Calculated properties

At the r2SCAN level, OsSi4P4 (space group P1) (-1.5% uniaxial strain along [010]) (remark: without LO-TO splitting) shows an ω_max(Γ) of 537 1/cm.
At the r2SCAN level, Ba2CdGa2O6 (space group C2/m) (remark: without LO-TO splitting) shows an ω_max(Γ) of 743 1/cm.
According to HSE06, Hf3In2Al (space group P4/mmm) (remark: without LO-TO splitting) has an ω_max(Γ) of 293 1/cm.
At the PET-OMat-S (machine-learned potential) level, IrN2 (space group P21/c) (+0.75% uniaxial strain along [100]) (remark: without LO-TO splitting) shows an ω_max(Γ) of 834 1/cm.
At the PBEsol level, Ga5P4As (space group R3m) (on the lattice of Ga5P4Sb) (remark: without LO-TO splitting) shows an ω_max(Γ) of 358 1/cm.
At the r2SCAN level, MnRhPtSn (space group F-43m) (remark: without LO-TO splitting) shows an ω_max(Γ) of 195 1/cm.
According to r2SCAN, SrN2 (strontium diazenide) (space group I4/mmm, #139) (remark: without LO-TO splitting) has an ω_max(Γ) of 1583 1/cm.
According to GFN1-xTB (tight binding), Al6PAs4Sb (space group P3m1, #156) (remark: without LO-TO splitting) has an ω_max(Γ) of 411 1/cm.